Q: What does optB88-vdW//rev-vdW-DF2 give for CH2CHCCH adsorbed on Ir(211) (remark: the same calculation in rev-vdW-DF2 missed its lab check on binding energies)?
A: The harmonic free energy of adsorption at 10 Pa and 200 °C is -2.44 eV, the harmonic free energy of adsorption at 10 Pa and 300 °C is -2.13 eV and the harmonic free energy of adsorption at 10 Pa and 400 °C is -1.81 eV.

Task: estimate the HSE06-D3(BJ)//r2SCAN+rVV10 result for the reaction AsH3(g) → AsH2* + H* (dissociative adsorption) at the two atoms of one dimer (bare Si and bare Si) on clean Si0.25Ge0.75(001)-2×1 (2.51 nm² cell) (remark: not checked against measurements; one random arrangement of the alloy).
Answer: adsorption energy of the reactant before it reacts (negative values mean binding) -1.17 eV and reaction energy from separated reactants to product -2.52 eV

Q: What does RPBE on r2SCAN+rVV10 geometries give for single Cd atom on freestanding monolayer h-BN with one B vacancy (remark: not checked against measurements; leaving the opening costs more)?
A: The penetration barrier through the sheet from the landing site is 1.83 eV.

Task: estimate the scalar-relativistic LDA result for an isolated pair of neutral V and Ir atoms (lowest electronic state found, relative to the separate atoms) (remark: not checked against measurements; lacks spin-orbit coupling, which matters here).
Answer: energy relative to the separated atoms at R = 1.6 Å -2.984 eV and energy relative to the separated atoms at R = 1.8 Å -6.392 eV

Task: estimate the PBE0-D3(BJ) result for the gas-phase reaction PtF6 → PtF5 + F (remark: spin-orbit coupling is treated only roughly).
Answer: R(Pt-F_LG) in the reactant, LG = leaving group 1.853 Å, summed Wiberg-Mayer bond order to the departing ligand 0.61, relaxed stretching force constant of the bond being broken 483 N/m, q_Bader(leaving ligand) in the reactant -0.44 e and electronic dissociation energy to frozen fragments 222 kJ/mol

Q: What does r2SCAN give for an O atom (bonded to 1 Ga and 2 Zn; 3.24 Å from the defect) at an O vacancy (charge +2; the missing O was bonded to 1 In, 1 Ga and 1 Zn; nearest metals In at 2.4 Å, Zn at 2.5 Å, Ga at 3.0 Å, Ga at 3.4 Å and Zn at 3.8 Å) in reduced-density amorphous InGaZnO4 (ρ = 4.75 g cm⁻³) (remark: not checked against measurements; a learned potential made the glass; includes a lasting rearrangement of the glass; without the cell's charged background, about 0.2 eV higher per unit of positive charge; with the core hole its sign may differ)?
A: The O 1s binding energy shift in the initial-state approximation, relative to the O mean in the pristine film is -0.04 eV and the initial-state O 1s core-level binding energy shift relative to the same atom in the defect-free structure is 0.13 eV.

Q: What does RPBE//rev-vdW-DF2 give for TiCl3 adsorbed on Si/Ti-terminated C54-TiSi2(131) (axes a < b < c) (remark: the same calculation in rev-vdW-DF2 missed its lab check)?
A: The adsorption energy E_ads (negative = bound) is -3.15 eV and the E_form (ref. Ti(s), HCl(g), H2(g)) is -5.98 eV.

Task: estimate the r2SCAN result for an O atom (bonded to 2 In and 2 Zn; 2.64 Å from the defect) at interstitial H (charge +1; as a hydroxyl; nearest metals Zn at 2.5 Å, In at 2.6 Å, Ga at 2.7 Å, In at 2.8 Å and Zn at 2.9 Å) in amorphous In-Ga-Zn-O (In:Ga:Zn = 1:1:4) (remark: such values missed their lab check; a learned potential made the glass).
Answer: C_Q (e²qQ/h) of ¹⁷O 3.72 MHz and asymmetry ηQ of the quadrupole coupling tensor 0.74

Task: estimate the LAK on r2SCAN geometries result for an O atom (bonded to 3 In and 1 Zn; 3.79 Å from the defect) at an O vacancy (charge +2; the missing O was bonded to 1 In, 1 Ga and 1 Zn; nearest metals Zn at 2.1 Å, Ga at 2.4 Å, In at 2.5 Å, In at 3.0 Å and Zn at 3.0 Å) in amorphous In-Ga-Zn-O (In:Ga:Zn = 4:2:3) (remark: such values missed their lab check; a learned potential made the glass).
Answer: C_Q (e²qQ/h) of ¹⁷O 3.72 MHz

Task: estimate the ωB97M-V//PBE0-D3(BJ) result for the gas-phase reaction GaEt3(PH3) → GaEt3 + PH3 (remark: this method missed its lab check).
Answer: ΔH_diss(298 K) of the bond 31.8 kJ/mol, Gibbs energy change on reaction at 298 K and 1 bar -8 kJ/mol, Gibbs energy change on reaction at 500 K and 1 bar -37 kJ/mol and Gibbs energy change on reaction at 700 K and 1 bar -64 kJ/mol

Q: What does rev-vdW-DF2 give for an ordered monolayer of the thiol C2H6S (R-SH → RS* + ½ H2, R = ethyl) on clean Co(0001) (5.44 × 10¹⁴ molecules/cm², 2 per cell) (remark: this kind of calculation missed its lab check; such changes were mostly too negative)?
A: The work-function modification Δϕ due to the coating is -1.79 eV.

Q: What does DD-r2SCAN give for As on Ga's site in zinc-blende GaAs (F-43m) (net spin 1 μB at charge +1 and 0 μB at charge 0) (remark: this level is far from its measurements)?
A: The (0/+) defect level above the top of the valence band is 0.82 eV and the (0/+) defect level below the bottom of the conduction band is 0.53 eV.

Q: What does r2SCAN give for layered hexagonal (held flat) GaN with Sc on 33.3% of the cation sites (clamped to the wurtzite phase's (0001) plane at -3% biaxial strain, one quasi-random Ga32Sc16N48 cell) (remark: not checked against measurements)?
A: The energy relative to the wurtzite film is 490.3 meV per formula unit.

Task: estimate the a collision-limit estimate on ωB97M-V//PBE0-D3(BJ) with Lindemann falloff result for the gas-phase reaction WOF → WO + F (remark: not checked against measurements; spin-orbit coupling is treated only roughly; a ground state's spin is unsure).
Answer: log10 of the upper limit to the rate constant in s⁻¹ at 300 °C in 100 Pa of N2 -41.2

Q: What does ωB97X-D3(BJ) give for gaseous TiHF3⁻ (doublet, anion of: trifluorohydridotitanium)?
A: The net atomic charge of titanium in the Hirshfeld scheme is 0.32 e, the net atomic charge of hydrogen in the Hirshfeld scheme is -0.24 e, the least positive Hirshfeld partial charge among the fluorine atoms is -0.38 e, the maximum F partial atomic charge (Hirshfeld) is -0.35 e, the Hirshfeld ρs(Ti) is 0.93 and the Hirshfeld ρs(H) is 0.01.

Q: What does HSE06 on r2SCAN geometries give for 3C-SiC (F-43m) containing 1.5×10²¹ cm⁻³ of substitutional N_C (3.12% of the C sublattice) (periodic dopants in the neutral charge state, lattice vectors of the r2SCAN-relaxed undoped host, spin-orbit effects omitted) (remark: not checked against measurements)?
A: The doping-induced shift of the lowest level of the split conduction band edge is -0.257 eV, the CB-edge spectral weight in the lowest split level is 33 %, the ΔEC on doping, 2nd-lowest sublevel of the split edge is -0.021 eV and the Bloch spectral weight of the next-to-lowest level of the split CB edge is 67 %.